crystal; case; theory; remark; result
O interstitial near the SiO₂/Si₃N₄ interface; 5.5 Å into the amorphous SiO2 from interface 1, bonded to 2 Si at charge 0, bonded to 2 Si at charge -2; r²SCAN; "one site in one model; a metastable level in HSE06; the defect moves or rebonds away from this site; the same calculation in HSE06 missed its lab check"; transition level above valence band of amorphous Si3N4 (0/-1) 0.91 eV
amorphous In-Ga-Zn oxide (In:Ga:Zn = 2:2:1); O atom (bonded to 2 Ga and 2 Zn at 1.89 to 2.17 Å), defect-free, quenched sample 6; r2SCAN with semicore states; "such values missed their lab check; a learned potential made the glass"; quadrupole coupling C_Q of ¹⁷O 4.23 MHz
alpha-phase Al₂O₃ with a clean exposed (0001) plane; ordered monolayer of the amine C18H39N (R-NH2 → RNH2*, R = octadecyl), 3.41 molecules per nm², 2 per cell; BEEF-vdW on rev-vdW-DF2 geometries; not checked against measurements; reaction energy per molecule (from the uncoated surface and the gas, negative if favourable) -2.67 eV
single F-for-O substitution in an amorphous oxide with cation composition In:Ga:Zn = 5:1:6; at an O site originally bonded to In at 2.03 Å, Zn at 2.05 Å, In at 2.09 Å, Zn at 2.44 Å, Fermi level at the conduction band minimum, against ½F2 and ½O2; r²SCAN; "a learned potential made the glass; not checked against measurements; one site in one model; in a larger cell the conduction band may take its electrons"; formation energy (charge -1) 0.43 eV